DFT results

crystal; space group; system; theory; remark; result
atomic hydrogen adsorbed on rhodium (111) with chlorine preadsorbed at 6.0 atoms/nm²; -; cell cross-section 1.01 nm^2; rev-vdW-DF2; this method missed its lab check on clean surfaces; "formation energy w.r.t. H2 gas -0.33 eV; change in adsorbate binding energy from the clean surface (positive = weakened, negative = strengthened) 0.19 eV"
amorphous ternary oxide containing indium and zinc in a mole ratio of 5 to 1; -; "In atom (bonded to 6 O; 3.92 Å from the defect) at an O vacancy holding one H (charge -1; as H on metal; the missing O was bonded to 3 In; nearest metals In at 1.9 Å, In at 2.0 Å, In at 2.4 Å, In at 2.7 Å and Zn at 4.0 Å)"; r2SCAN; "such values missed their lab check, which had only other elements; a learned potential made the glass; the structure isn't a minimum in HSE06; it may ionize in a larger cell; metals trap two of the electrons, and in HSE06 such forms are almost never as stable as charge +1"; "C_Q(¹¹⁵In) 139 MHz; quadrupolar asymmetry parameter η_Q 0.08"
TiSi2; Cmcm; [100](001) slip, interplanar spacing 1.78 Å at the slip plane, lattice parameters a < c < b; LDA on r2SCAN geometries; not checked against measurements; unstable stacking fault energy γ_usf with relaxation only normal to the slip plane 2052 mJ/m²
amorphous oxide with a metal composition of In:Ga:Zn = 1:3:2; -; "O atom (bonded to 1 In and 2 Ga; 3.68 Å from the defect) at an O vacancy (charge +2; the missing O was bonded to 1 In, 1 Ga and 1 Zn; nearest metals In at 2.4 Å, Zn at 2.4 Å, Ga at 3.2 Å, Ga at 3.3 Å and In at 3.4 Å)"; LAK on r2SCAN geometries; "such values missed their lab check; a learned potential made the glass; includes a lasting rearrangement of the glass"; ¹⁷O C_Q 5.35 MHz